Simulation summary

formula & symmetry & system & method & remark & result \\
\hline
strontium iron nitride Sr$_3$FeN$_3$ & #176 & neutral Fe vacancy, periodic cell with 28 atoms & r2SCAN & doubtful & density of states within about 0.4 eV of the Fermi level 0.231 states/eV per atom; net spin moment of the cell 0.002 μB; spin polarisation near the Fermi level 2.37 % \\
Mg$_3$La$_4$Y intermetallic & #123 & - & HSE06 & - & density of states within about 0.4 eV of the Fermi level 0.972 states/eV per atom \\
La2Ru3CoGa4 & P-4m2 & neutral Ru vacancy (site 1 of 3), 30-atom cell & HSE06 & - & density of states within about 0.4 eV of the Fermi level 0.453 states/eV per atom \\
Zr6AlO & R-3 & neutral Al vacancy, 32-atom cell & PBEsol & - & density of states within about 0.4 eV of the Fermi level 1.030 states/eV per atom \\
La$_3$PdIn$_{11}$ intermetallic & #123 & - & PBEsol & - & density of states within about 0.4 eV of the Fermi level 0.479 states/eV per atom \\
V$_2$MoFe intermetallic & #123 & Fe-site Cu, sublattice concentration 1/8 & r2SCAN+rVV10 & - & density of states within about 0.4 eV of the Fermi level 0.690 states/eV per atom \\
AlB$_6$N$_4$P$_3$ & #160 & P-site Si (site 2 of 3), doped with 16.7% silicon & PBEsol & doubtful: the cell isn't fully relaxed & density of states within about 0.4 eV of the Fermi level 0.073 states/eV per atom \\
tungsten & #229 & - & PBEsol & - & density of states within about 0.4 eV of the Fermi level 0.472 states/eV per atom \\
Au$_2$Ag$_3$ intermetallic & #139 & Ag-site Zn (next to 4 Ag and 8 Au), sublattice concentration 1/15 & r2SCAN & - & density of states within about 0.4 eV of the Fermi level 0.241 states/eV per atom \\
TiNb$_2$ intermetallic & #139 & Ti-site Hf, sublattice concentration 1/9 & PBEsol & - & density of states within about 0.4 eV of the Fermi level 1.536 states/eV per atom \\
Zr3B4 & Immm & neutral Zr vacancy (12-fold site), 35-atom cell & HSE06 & - & density of states within about 0.4 eV of the Fermi level 0.407 states/eV per atom \\
Ag$_{15}$InSn$_4$ intermetallic & #123 & neutral antisite Sn on the Ag sublattice (site 4 of 6), periodic cell with 40 atoms & r2SCAN & doubtful & density of states within about 0.4 eV of the Fermi level 0.332 states/eV per atom \\
sodium titanium aluminum nitride NaTi$_{15}$Al$_8$N$_8$ & #156 & - & HISS & - & density of states within about 0.4 eV of the Fermi level 0.291 states/eV per atom \\
strontium scandium titanium oxide Sr$_3$ScTi$_2$O$_9$ & #164 & neutral Sr vacancy (site 1 of 2), periodic cell with 30 atoms & r2SCAN & - & density of states within about 0.4 eV of the Fermi level 0.589 states/eV per atom \\
1T-niobium disulphide & - & Nb-site Cu, sublattice concentration 1/9 & rVV10 & - & density of states within about 0.4 eV of the Fermi level 0.442 states/eV per atom \\
scandium rhodium platinum boride Sc$_2$Rh$_4$Pt$_2$B & #139 & B-site C, sublattice concentration 1/4 & PBEsol & - & density of states within about 0.4 eV of the Fermi level 0.610 states/eV per atom \\